Simulation summary

H2S on clean monoclinic HfO2(-111) (adsorbed without dissociation, 0.76/nm²) was studied in r2SCAN+rVV10 (remark: at best metastable, as a reacted form is lower in r2SCAN+rVV10), where its shortest S-Hf bond length between adsorbate and surface equals 2.80 angstrom, its smallest H-acceptor separation among adsorbate-donated S-H···O hydrogen bonds equals 1.79 angstrom and its largest change in S-H bond length on adsorption equals 0.051 angstrom.